Relaxed structures from a DFT study of these cases:
- tricarbonyl(trimethylenemethane)ruthenium adsorbed on a full inhibitor layer of octylphosphonic acid (bound by OctPO3H2 → PC8H18O3* + ½ H2; 5.0 per nm²) on bare TiN(100)
- the reaction [C8H18O3P]* + Ru(tmm)(CO)3 → [C8H18O3P]Ru(tmm)(CO)2* + CO (Ru(tmm)(CO)3 = tricarbonyl(trimethylenemethane)ruthenium) at a full inhibitor layer of octylphosphonic acid (bound by OctPO3H2 → PC8H18O3* + ½ H2; 5.0 per nm²) on bare TiN(100)
- the reaction Ru(tmm)(CO)3 → Ru(tmm)(CO)2* + CO* (Ru(tmm)(CO)3 = tricarbonyl(trimethylenemethane)ruthenium) at a full inhibitor layer of octylphosphonic acid (bound by OctPO3H2 → PC8H18O3* + ½ H2; 5.0 per nm²) on bare TiN(100)
- tricarbonyl(trimethylenemethane)ruthenium adsorbed on a full inhibitor layer of octylphosphonic acid (bound by OctPO3H2 → PC8H18O3* + ½ H2; 5.0 per nm²), less one molecule per cell, on bare TiN(100)
- the reaction Ru(tmm)(CO)3 → Ru(tmm)(CO)2* + CO* (Ru(tmm)(CO)3 = tricarbonyl(trimethylenemethane)ruthenium) at a full inhibitor layer of octylphosphonic acid (bound by OctPO3H2 → PC8H18O3* + ½ H2; 5.0 per nm²), less one molecule per cell, on bare TiN(100)
- the reaction [C8H18O3P]* + Ru(tmm)(CO)3 → [C8H18O3P]Ru(tmm)(CO)2* + CO (Ru(tmm)(CO)3 = tricarbonyl(trimethylenemethane)ruthenium) at a full inhibitor layer of octylphosphonic acid (bound by OctPO3H2 → PC8H18O3* + ½ H2; 5.0 per nm²), less one molecule per cell, on bare TiN(100)

They can include metastable forms and reference structures, such as a clean host or a free molecule. Learned potentials proposed many of the starting structures, and made any amorphous part.

A slab (C71H150N80O27P8RuTi80), relaxed in r2SCAN+rVV10 with the first 80 atoms held:
417
Lattice="13.3585 0 0 0 13.3585 0 0 0 35" pbc="T T F"
N 0 0 6
N 6.679 0 6
Ti 4.676 0.668 6
Ti 11.355 0.668 6
N 2.672 1.336 6
N 9.351 1.336 6
Ti 0.668 2.004 6
Ti 7.347 2.004 6
N 5.343 2.672 6
N 12.023 2.672 6
Ti 3.34 3.34 6
Ti 10.019 3.34 6
N 1.336 4.008 6
N 8.015 4.008 6
Ti 6.011 4.676 6
Ti 12.691 4.676 6
N 4.008 5.343 6
N 10.687 5.343 6
Ti 2.004 6.011 6
Ti 8.683 6.011 6
N 0 6.679 6
N 6.679 6.679 6
Ti 4.676 7.347 6
Ti 11.355 7.347 6
N 2.672 8.015 6
N 9.351 8.015 6
Ti 0.668 8.683 6
Ti 7.347 8.683 6
N 5.343 9.351 6
N 12.023 9.351 6
Ti 3.34 10.019 6
Ti 10.019 10.019 6
N 1.336 10.687 6
N 8.015 10.687 6
Ti 6.011 11.355 6
Ti 12.691 11.355 6
N 4.008 12.023 6
N 10.687 12.023 6
Ti 2.004 12.691 6
Ti 8.683 12.691 6
Ti 0 0 8.112
Ti 6.679 0 8.112
N 4.676 0.668 8.112
N 11.355 0.668 8.112
Ti 2.672 1.336 8.112
Ti 9.351 1.336 8.112
N 0.668 2.004 8.112
N 7.347 2.004 8.112
Ti 5.343 2.672 8.112
Ti 12.023 2.672 8.112
N 3.34 3.34 8.112
N 10.019 3.34 8.112
Ti 1.336 4.008 8.112
Ti 8.015 4.008 8.112
N 6.011 4.676 8.112
N 12.691 4.676 8.112
Ti 4.008 5.343 8.112
Ti 10.687 5.343 8.112
N 2.004 6.011 8.112
N 8.683 6.011 8.112
Ti 0 6.679 8.112
Ti 6.679 6.679 8.112
N 4.676 7.347 8.112
N 11.355 7.347 8.112
Ti 2.672 8.015 8.112
Ti 9.351 8.015 8.112
N 0.668 8.683 8.112
N 7.347 8.683 8.112
Ti 5.343 9.351 8.112
Ti 12.023 9.351 8.112
N 3.34 10.019 8.112
N 10.019 10.019 8.112
Ti 1.336 10.687 8.112
Ti 8.015 10.687 8.112
N 6.011 11.355 8.112
N 12.691 11.355 8.112
Ti 4.008 12.023 8.112
Ti 10.687 12.023 8.112
N 2.004 12.691 8.112
N 8.683 12.691 8.112
N -0.001 0.001 10.238
Ti 4.699 0.671 10.229
Ti 11.332 0.668 10.223
N 2.671 1.336 10.236
Ti 0.651 2.031 10.22
Ti 7.362 2.007 10.229
N 5.348 2.67 10.249
Ti 10.031 3.34 10.23
Ti 3.345 3.355 10.22
N 8.017 4.006 10.248
Ti 6 4.662 10.227
Ti 12.684 4.67 10.229
Ti 1.99 6.005 10.24
Ti 8.699 5.988 10.215
N 6.679 6.681 10.237
Ti 4.652 7.347 10.222
Ti 11.379 7.351 10.229
N 9.351 8.015 10.236
Ti 0.682 8.686 10.229
Ti 7.331 8.71 10.219
Ti 3.351 10.02 10.229
Ti 10.024 10.035 10.22
N 1.337 10.685 10.248
Ti 6.005 11.35 10.228
Ti 12.679 11.342 10.228
Ti 2.018 12.667 10.215
Ti 8.669 12.684 10.24
N 6.682 -0.001 10.263
N 9.348 1.334 10.264
N 12.019 2.668 10.264
N 1.334 4.01 10.259
N 4.001 5.347 10.257
N 10.693 5.346 10.256
N 0.002 6.679 10.263
N 2.668 8.013 10.263
N 5.34 9.348 10.263
N 12.027 9.349 10.25
N 8.014 10.69 10.259
N 4.013 12.026 10.255
N 10.68 12.027 10.258
Ti 0 0 12.217
Ti 2.673 1.335 12.215
Ti 6.679 6.679 12.216
Ti 9.352 8.014 12.215
N 11.367 0.644 12.291
N 4.665 0.694 12.311
N 0.672 1.985 12.342
N 7.356 1.996 12.298
Ti 5.36 2.692 12.338
N 3.347 3.318 12.293
N 10.018 3.356 12.304
Ti 8.033 4.027 12.342
N 6.007 4.701 12.312
N 12.696 4.658 12.298
N 1.99 6.019 12.327
N 8.679 6.03 12.332
N 4.689 7.323 12.29
N 11.344 7.374 12.312
N 0.676 8.675 12.299
N 7.351 8.664 12.341
Ti 12.039 9.371 12.341
N 3.337 10.036 12.302
N 10.025 9.998 12.294
Ti 1.353 10.706 12.343
N 6.016 11.338 12.296
N 12.685 11.38 12.313
N 1.999 12.709 12.331
N 8.668 12.699 12.328
Ti 6.675 0.005 12.372
Ti 9.349 1.333 12.4
Ti 12.033 2.666 12.412
Ti 1.32 3.982 12.388
Ti 3.979 5.336 12.355
Ti 10.68 5.349 12.381
Ti 13.356 6.684 12.372
Ti 2.67 8.012 12.398
Ti 5.354 9.346 12.409
Ti 7.999 10.662 12.387
Ti 3.999 12.027 12.378
Ti 10.657 12.014 12.356
O 9.572 1.393 14.378
O 11.872 2.509 14.412
O 5.599 2.859 14.419
O 1.505 3.97 14.394
O 7.92 3.974 14.4
O 10.832 5.458 14.374
O 2.893 8.073 14.376
O 5.192 9.194 14.405
O 12.276 9.539 14.424
O 1.237 10.656 14.401
O 8.176 10.651 14.393
O 4.148 12.132 14.371
O 3.738 5.188 14.478
O 13.124 6.605 14.468
O 10.408 11.868 14.484
O 6.436 13.286 14.469
H 4.873 1.729 15.142
H 5.048 5.177 15.124
H 11.721 11.86 15.127
P 10.643 2.09 15.212
P 6.629 3.719 15.168
P 11.809 6.269 15.202
H 11.564 8.402 15.16
P 3.965 8.771 15.206
P 13.305 10.403 15.169
P 5.116 12.956 15.197
H 9.339 3.776 15.316
P 2.492 4.729 15.261
H 1.082 6.344 15.336
H 2.66 10.455 15.317
P 9.161 11.409 15.264
H 7.747 13.021 15.34
O 5.99 5.101 15.526
O 12.664 11.786 15.524
O 4.427 0.952 15.608
O 11.13 7.623 15.635
O 9.972 3.321 15.926
O 1.791 5.958 15.933
O 3.295 9.999 15.925
O 8.457 12.635 15.938
H 11.758 0.28 16.221
H 5.079 6.956 16.2
H 3.543 2.882 16.31
H 10.192 9.548 16.304
H 7.686 2.078 16.443
H 12.791 4.553 16.436
H 0.997 8.761 16.445
H 6.092 11.256 16.459
C 11.137 1.09 16.603
C 4.479 7.776 16.592
C 7.013 2.901 16.705
C 2.93 3.709 16.669
C 12.145 5.39 16.724
C 0.334 9.592 16.709
C 9.59 10.381 16.669
C 5.443 12.096 16.732
H 10.22 0.641 16.997
H 1.979 3.26 16.98
H 11.195 4.942 17.025
H 3.571 7.343 17.021
H 8.633 9.942 16.978
H 4.492 11.651 17.033
H 6.086 2.449 17.07
H 12.766 9.15 17.088
H 6.172 8.972 17.192
H 12.814 2.264 17.294
H 8.449 4.386 17.377
H 1.78 11.081 17.353
H 6.904 0.135 17.523
H 4.521 4.895 17.533
H 0.249 6.78 17.53
H 11.195 11.539 17.546
C 5.278 8.533 17.65
C 11.89 1.837 17.701
C 7.633 3.785 17.786
C 0.977 10.476 17.779
C 3.591 4.415 17.852
C 12.752 6.195 17.874
C 10.261 11.065 17.861
C 6.044 12.918 17.871
H 4.686 9.365 18.043
H 11.289 2.678 18.063
H 5.301 0.282 18.229
H 6.88 4.489 18.155
H 2.936 5.216 18.212
H 12.009 6.907 18.249
H 0.231 11.176 18.169
H 9.616 11.867 18.237
H 6.303 6.796 18.394
H 12.832 0.076 18.499
H 8.838 2.171 18.515
H 2.188 8.848 18.454
H 4.531 2.639 18.637
H 0.536 4.526 18.595
H 11.161 9.248 18.59
H 7.178 11.26 18.621
C 5.684 7.611 18.791
C 12.219 0.91 18.864
C 8.154 2.926 18.927
C 1.53 9.607 18.898
C 3.893 3.455 18.999
C 13.212 5.281 19.005
C 10.556 10.075 18.985
C 6.495 12.022 19.019
H 11.288 0.46 19.237
H 4.785 7.135 19.204
H 2.962 2.979 19.336
H 9.618 9.618 19.328
H 7.318 2.366 19.366
H 12.352 4.724 19.399
H 0.704 9.053 19.363
H 5.633 11.473 19.419
H 7.342 8.786 19.504
H 3.173 10.851 19.522
H 9.754 4.201 19.6
H 0.522 2.03 19.652
H 1.43 6.542 19.749
H 8.061 13.307 19.741
H 5.491 4.632 19.827
H 12.191 11.204 19.809
C 6.43 8.325 19.906
C 12.933 1.607 20.011
C 8.872 3.699 20.022
C 2.305 10.353 19.973
C 0.55 6.015 20.142
C 7.195 12.769 20.148
C 4.569 4.148 20.174
C 11.28 10.708 20.165
H 12.332 2.461 20.349
H 5.816 9.154 20.282
H 8.22 4.496 20.4
H 1.684 11.151 20.4
H 3.925 4.962 20.532
H 13.244 6.794 20.54
H 6.525 0.176 20.561
H 3.36 8.603 20.626
H 10.657 11.505 20.594
H 7.411 6.579 20.692
H 9.918 1.983 20.787
H 12.214 8.882 20.816
H 8.256 11.03 20.827
H 1.606 4.289 20.879
H 0.436 13.184 20.862
H 5.524 2.393 20.986
C 6.787 7.403 21.062
C 2.76 9.407 21.074
C 13.2 0.687 21.193
C 9.29 2.797 21.175
C 4.902 3.226 21.339
C 0.975 5.094 21.279
C 11.654 9.716 21.258
C 7.657 11.841 21.263
H 5.869 6.935 21.442
H 12.246 0.272 21.549
H 1.878 8.912 21.504
H 8.395 2.312 21.588
H 3.98 2.769 21.722
H 0.087 4.597 21.692
H 10.743 9.273 21.682
H 6.784 11.355 21.717
H 8.463 8.504 21.844
H 4.452 10.544 21.784
H 10.947 3.973 21.893
H 0.075 10.704 21.949
H 9.33 13.043 21.896
H 1.527 1.752 22.003
H 2.618 6.291 21.996
H 6.581 4.339 22.095
C 7.504 8.109 22.203
C 3.559 10.055 22.194
C 0.551 1.383 22.345
C 10.032 3.514 22.292
C 1.718 5.808 22.4
C 12.485 10.346 22.369
C 8.474 12.526 22.35
C 5.621 3.956 22.465
H 6.919 8.983 22.515
H 13.34 2.274 22.636
H 9.417 4.344 22.664
H 2.967 10.856 22.656
H 11.972 11.238 22.746
H 5.038 4.842 22.75
H 1.093 6.623 22.787
H 4.573 8.258 22.783
H 7.871 13.309 22.831
H 9.527 10.74 22.9
H 10.992 1.759 23.073
H 8.304 6.323 23.083
H 13.251 8.496 23.145
H 2.728 4.071 23.163
C 3.969 9.042 23.256
H 1.32 12.963 23.281
H 6.431 2.208 23.42
C 7.74 7.206 23.405
C 8.978 11.545 23.401
C 10.388 2.593 23.451
C 2.108 4.888 23.549
C 12.773 9.405 23.53
O 4.94 13.13 23.482
C 0.745 0.495 23.565
H 3.071 8.54 23.634
C 5.862 3.103 23.702
H 9.468 2.142 23.844
H 6.775 6.829 23.763
H 13.126 0.126 23.9
H 8.118 11.057 23.876
H 1.206 4.412 23.95
H 11.825 9.082 23.976
H 10.742 12.655 23.996
H 4.897 2.743 24.079
H 5.624 10.189 24.067
H 12.06 3.753 24.199
H 9.448 8.274 24.207
H 1.262 10.337 24.18
H 3.758 6.084 24.293
H 2.428 1.571 24.4
C 4.735 9.656 24.416
H 7.577 4.194 24.459
C 8.477 7.899 24.542
C 9.87 12.182 24.456
C 11.134 3.304 24.571
C 0.297 10.037 24.598
C 4.965 13.223 24.623
C 1.439 1.22 24.707
C 2.846 5.61 24.668
C 6.595 3.857 24.802
H 7.906 8.754 24.914
H 0.867 2.097 25.021
H 10.528 4.109 24.995
H 4.114 10.377 24.951
H 13.188 10.934 25.013
H 9.343 12.961 25.011
H 6.031 4.742 25.11
H 2.225 6.4 25.1
H 5.059 8.898 25.134
H 10.23 11.446 25.179
H 11.398 2.62 25.38
H 8.652 7.223 25.381
H 0.493 9.351 25.425
H 3.127 4.927 25.471
H 1.566 0.575 25.579
H 6.743 3.233 25.684
H 7.739 0.587 25.891
H 7.183 11.526 25.885
Ru 5.039 13.298 26.536
C 7.137 0.684 26.784
C 4.193 1.64 26.758
C 6.585 11.691 26.773
C 3.482 12.23 26.834
O 3.729 2.675 26.913
O 2.564 11.581 27.049
H 7.21 1.63 27.306
H 6.218 10.803 27.273
C 6.811 12.874 27.542
C 5.88 13.095 28.605
H 5.498 12.24 29.149
H 5.928 0.668 29.154

A slab (C71H150N80O27P8RuTi80), relaxed in r2SCAN+rVV10 with the first 80 atoms held:
417
Lattice="13.3585 0 0 0 13.3585 0 0 0 35" pbc="T T F"
N 0 0 6
N 6.679 0 6
Ti 4.676 0.668 6
Ti 11.355 0.668 6
N 2.672 1.336 6
N 9.351 1.336 6
Ti 0.668 2.004 6
Ti 7.347 2.004 6
N 5.343 2.672 6
N 12.023 2.672 6
Ti 3.34 3.34 6
Ti 10.019 3.34 6
N 1.336 4.008 6
N 8.015 4.008 6
Ti 6.011 4.676 6
Ti 12.691 4.676 6
N 4.008 5.343 6
N 10.687 5.343 6
Ti 2.004 6.011 6
Ti 8.683 6.011 6
N 0 6.679 6
N 6.679 6.679 6
Ti 4.676 7.347 6
Ti 11.355 7.347 6
N 2.672 8.015 6
N 9.351 8.015 6
Ti 0.668 8.683 6
Ti 7.347 8.683 6
N 5.343 9.351 6
N 12.023 9.351 6
Ti 3.34 10.019 6
Ti 10.019 10.019 6
N 1.336 10.687 6
N 8.015 10.687 6
Ti 6.011 11.355 6
Ti 12.691 11.355 6
N 4.008 12.023 6
N 10.687 12.023 6
Ti 2.004 12.691 6
Ti 8.683 12.691 6
Ti 0 0 8.112
Ti 6.679 0 8.112
N 4.676 0.668 8.112
N 11.355 0.668 8.112
Ti 2.672 1.336 8.112
Ti 9.351 1.336 8.112
N 0.668 2.004 8.112
N 7.347 2.004 8.112
Ti 5.343 2.672 8.112
Ti 12.023 2.672 8.112
N 3.34 3.34 8.112
N 10.019 3.34 8.112
Ti 1.336 4.008 8.112
Ti 8.015 4.008 8.112
N 6.011 4.676 8.112
N 12.691 4.676 8.112
Ti 4.008 5.343 8.112
Ti 10.687 5.343 8.112
N 2.004 6.011 8.112
N 8.683 6.011 8.112
Ti 0 6.679 8.112
Ti 6.679 6.679 8.112
N 4.676 7.347 8.112
N 11.355 7.347 8.112
Ti 2.672 8.015 8.112
Ti 9.351 8.015 8.112
N 0.668 8.683 8.112
N 7.347 8.683 8.112
Ti 5.343 9.351 8.112
Ti 12.023 9.351 8.112
N 3.34 10.019 8.112
N 10.019 10.019 8.112
Ti 1.336 10.687 8.112
Ti 8.015 10.687 8.112
N 6.011 11.355 8.112
N 12.691 11.355 8.112
Ti 4.008 12.023 8.112
Ti 10.687 12.023 8.112
N 2.004 12.691 8.112
N 8.683 12.691 8.112
N 13.357 0.001 10.237
Ti 4.699 0.672 10.233
Ti 11.331 0.668 10.223
N 2.672 1.336 10.237
Ti 0.652 2.031 10.22
Ti 7.362 2.007 10.229
Ti 10.032 3.339 10.229
Ti 3.344 3.355 10.221
N 8.018 4.005 10.246
Ti 6 4.662 10.228
Ti 12.683 4.67 10.229
Ti 1.989 6.006 10.241
Ti 8.699 5.988 10.214
N 6.678 6.679 10.237
Ti 4.651 7.346 10.221
Ti 11.379 7.35 10.229
N 9.351 8.015 10.235
Ti 0.683 8.688 10.228
Ti 7.331 8.709 10.217
Ti 3.352 10.018 10.229
Ti 10.024 10.034 10.22
N 1.339 10.685 10.249
Ti 12.679 11.341 10.225
Ti 6.005 11.35 10.228
Ti 2.018 12.667 10.214
Ti 8.668 12.685 10.239
N 6.681 0 10.263
N 9.347 1.334 10.264
N 5.348 2.67 10.251
N 12.019 2.668 10.265
N 1.333 4.01 10.26
N 4.001 5.347 10.256
N 10.693 5.346 10.256
N 0.003 6.679 10.263
N 2.668 8.013 10.265
N 5.34 9.347 10.261
N 12.027 9.349 10.252
N 8.013 10.689 10.258
N 4.013 12.026 10.252
N 10.68 12.026 10.257
Ti 2.673 1.336 12.217
Ti 6.679 6.676 12.217
Ti 9.352 8.014 12.214
Ti 0 13.356 12.217
N 11.366 0.642 12.291
N 4.664 0.692 12.322
N 0.672 1.985 12.344
N 7.355 1.997 12.3
Ti 5.363 2.695 12.341
N 3.347 3.319 12.295
N 10.019 3.356 12.305
Ti 8.036 4.027 12.34
N 6.007 4.7 12.311
N 12.695 4.658 12.299
N 1.989 6.021 12.329
N 8.679 6.03 12.329
N 4.686 7.321 12.287
N 11.345 7.374 12.31
N 0.677 8.675 12.296
N 7.353 8.663 12.337
Ti 12.039 9.373 12.347
N 3.342 10.036 12.304
N 10.025 9.997 12.294
N 6.014 11.338 12.3
N 12.682 11.38 12.303
N 2 12.71 12.329
N 8.667 12.699 12.327
Ti 6.673 0.004 12.369
Ti 9.347 1.332 12.401
Ti 12.032 2.662 12.415
Ti 1.318 3.981 12.389
Ti 3.975 5.336 12.354
Ti 10.681 5.349 12.381
Ti 13.357 6.684 12.372
Ti 2.671 8.017 12.408
Ti 5.359 9.34 12.404
Ti 1.358 10.706 12.36
Ti 7.997 10.663 12.386
Ti 4.002 12.03 12.356
Ti 10.654 12.014 12.357
O 1.228 10.669 14.35
O 9.56 1.395 14.382
O 11.874 2.483 14.416
O 5.617 2.88 14.441
O 1.498 3.975 14.396
O 7.935 3.99 14.393
O 10.829 5.467 14.373
O 2.896 8.1 14.391
O 5.228 9.148 14.397
O 12.281 9.546 14.432
O 8.169 10.655 14.39
O 4.141 12.122 14.417
O 3.729 5.192 14.473
O 13.123 6.61 14.462
O 10.409 11.858 14.476
O 6.43 13.291 14.471
H 4.889 1.767 15.144
H 5.05 5.219 15.085
H 11.742 11.866 15.112
P 10.637 2.084 15.214
P 6.64 3.77 15.163
P 11.808 6.282 15.198
H 11.579 8.42 15.165
P 3.986 8.785 15.207
P 13.329 10.42 15.15
P 5.119 12.987 15.21
H 9.366 3.796 15.307
P 2.485 4.737 15.26
H 1.079 6.357 15.33
H 3.456 10.861 15.285
P 9.165 11.401 15.258
H 7.778 13.032 15.344
O 6.005 5.17 15.458
O 12.682 11.805 15.506
O 4.416 0.983 15.581
O 11.133 7.637 15.628
O 9.986 3.33 15.921
O 1.787 5.97 15.929
O 3.423 10.08 15.895
O 8.473 12.632 15.941
H 11.569 0.183 16.254
H 3.515 2.883 16.316
H 4.964 6.925 16.27
H 10.127 9.498 16.287
H 12.791 4.569 16.441
H 1.05 8.804 16.433
H 7.709 2.204 16.531
H 6.08 11.305 16.516
C 11.101 1.093 16.622
C 4.424 7.8 16.629
C 7.04 3.044 16.744
C 2.922 3.726 16.673
C 12.146 5.408 16.722
C 0.387 9.636 16.697
C 9.579 10.365 16.66
C 5.457 12.17 16.768
H 1.967 3.299 17.003
H 11.196 4.965 17.029
H 8.608 9.98 16.996
H 10.164 0.801 17.107
H 12.998 1.987 17.117
H 3.488 7.442 17.069
H 12.828 9.2 17.107
H 4.509 11.765 17.129
H 6.123 2.629 17.172
H 8.434 4.648 17.189
H 6.182 8.923 17.178
H 1.875 11.096 17.272
H 6.942 0.245 17.432
H 4.548 4.89 17.498
H 0.232 6.834 17.496
H 11.279 11.414 17.487
C 12.04 1.784 17.609
C 7.698 4.031 17.712
C 5.268 8.552 17.656
C 1.053 10.545 17.731
C 3.612 4.435 17.837
C 10.315 11.024 17.826
C 6.11 13.032 17.846
H 11.63 2.754 17.912
C 12.757 6.23 17.858
H 4.72 9.432 18.008
H 6.938 4.722 18.088
H 0.332 11.288 18.086
H 5.381 0.4 18.221
H 2.981 5.258 18.192
H 12.005 6.928 18.245
H 9.742 11.885 18.188
H 9.092 2.589 18.469
H 6.234 6.825 18.504
H 2.224 8.923 18.488
H 12.565 13.274 18.537
H 4.504 2.639 18.625
H 0.593 4.592 18.562
H 11.055 9.151 18.594
H 7.278 11.391 18.59
C 12.259 0.923 18.846
C 5.629 7.675 18.845
C 8.381 3.322 18.872
C 1.575 9.712 18.891
C 3.911 3.486 18.992
C 13.259 5.333 18.983
C 10.546 10.047 18.975
C 6.638 12.185 18.998
H 9.852 4.852 19.217
H 0.922 1.476 19.319
H 4.711 7.242 19.267
H 11.3 0.799 19.37
H 7.639 2.751 19.445
H 2.974 3.051 19.366
H 12.42 4.759 19.397
H 0.733 9.19 19.368
H 9.579 9.699 19.361
H 8.275 0.121 19.495
H 7.311 8.833 19.527
H 3.225 10.962 19.495
H 5.804 11.675 19.499
H 5.557 4.652 19.731
H 1.452 6.649 19.683
H 12.335 10.979 19.711
C 13.295 1.489 19.805
C 9.115 4.28 19.798
C 6.372 8.434 19.933
H 13.074 2.544 20.011
C 2.349 10.481 19.952
C 7.433 12.995 20.01
C 4.656 4.17 20.13
C 0.605 6.089 20.101
C 11.365 10.653 20.106
H 8.405 5.019 20.19
H 5.78 9.308 20.232
H 6.81 0.451 20.401
H 1.731 11.293 20.356
H 4.041 4.984 20.535
H 13.284 6.842 20.524
H 10.872 11.563 20.471
H 10.574 2.898 20.573
H 3.413 8.755 20.657
H 5.633 2.392 20.843
H 1.749 4.401 20.783
H 8.524 11.31 20.79
H 7.272 6.722 20.881
H 12.044 8.771 20.902
H 0.105 13.012 20.921
C 9.812 3.588 20.961
C 0.005 0.728 21.121
C 2.791 9.556 21.079
C 1.1 5.175 21.214
C 6.665 7.591 21.165
C 7.961 12.17 21.175
C 5.062 3.233 21.257
C 11.603 9.705 21.273
H 11.158 5.213 21.398
H 2.102 0.978 21.522
H 9.086 2.963 21.5
H 1.905 9.053 21.49
H 0.246 4.639 21.648
H 5.723 7.179 21.551
H 9.724 13.344 21.551
H 12.408 0.846 21.65
H 4.168 2.79 21.715
H 10.641 9.425 21.723
H 7.118 11.753 21.738
H 4.464 10.696 21.838
H 6.809 4.333 21.856
C 10.454 4.564 21.936
H 2.714 6.431 21.893
H 8.36 8.689 21.902
H 0.125 10.541 21.892
C 1.145 1.182 22.022
C 8.849 12.98 22.108
H 1.099 2.271 22.153
C 3.546 10.226 22.217
C 5.899 3.931 22.322
H 9.679 5.233 22.335
C 1.853 5.9 22.321
C 7.375 8.367 22.264
C 12.51 10.305 22.339
H 8.31 0.52 22.434
H 6.818 9.289 22.476
H 2.94 11.043 22.633
H 11.983 3.257 22.699
H 5.351 4.801 22.707
H 12.096 11.266 22.67
H 1.21 6.679 22.752
H 4.511 8.434 22.898
H 2.969 4.193 22.991
H 9.77 11.262 23.022
H 6.804 2.143 23.083
C 11.176 3.888 23.094
H 13.149 8.452 23.217
H 8.053 6.631 23.336
C 3.891 9.233 23.321
C 9.32 12.212 23.335
H 1.129 12.78 23.255
C 1.136 0.51 23.388
C 2.33 4.969 23.428
C 6.285 3.023 23.479
C 12.72 9.406 23.549
H 10.483 3.207 23.602
H 12.439 5.577 23.606
C 7.543 7.576 23.554
H 11.228 13.206 23.589
H 2.97 8.746 23.659
O 5.791 13.021 23.666
H 3.262 0.651 23.758
H 0.2 0.757 23.904
H 1.465 4.444 23.851
H 6.553 7.3 23.938
H 8.448 11.943 23.945
H 5.372 2.647 23.957
H 11.747 9.161 23.991
H 8.088 4.08 24.052
C 11.74 4.891 24.092
H 3.958 6.216 24.135
C 2.323 0.916 24.25
H 1.241 10.282 24.183
H 5.552 10.31 24.208
C 10.32 13.007 24.164
H 9.316 8.599 24.263
H 9.906 0.621 24.449
H 2.335 1.996 24.42
C 7.163 3.717 24.511
H 10.939 5.496 24.527
C 3.085 5.692 24.535
C 4.6 9.864 24.508
C 8.313 8.346 24.618
C 0.261 10.04 24.602
C 5.754 13.167 24.801
H 12.269 4.398 24.91
H 6.65 4.579 24.946
H 7.805 9.282 24.861
H 3.987 10.658 24.941
H 2.451 6.44 25.018
H 13.185 10.972 24.974
H 10.612 12.482 25.076
H 2.301 0.424 25.224
H 7.436 3.042 25.325
H 3.434 5 25.304
H 4.805 9.134 25.294
H 8.419 7.772 25.541
H 0.418 9.379 25.456
H 8.515 0.346 26.145
H 7.747 11.379 26.335
Ru 5.735 0.013 26.702
C 4.983 1.772 26.725
O 4.554 2.832 26.758
C 7.88 0.6 26.983
C 4.094 12.447 27.03
C 7.126 11.676 27.171
O 3.128 11.885 27.277
H 8.012 1.59 27.402
H 6.665 10.873 27.731
C 7.417 12.908 27.835
C 6.462 13.308 28.822
H 6.564 0.926 29.278
H 5.985 12.546 29.425
